{"compound": "SrCo2Ga2", "space_group": "P4/nmm, no. 129", "system": "(100) facet, 4.2 Å thick layer", "method": "GGA-PBEsol", "mean NN distance [Å]": 2.446, "film thickness (nucleus to nucleus) [Å]": 2.974, "minimum distance between any two atoms [Å]": 2.288}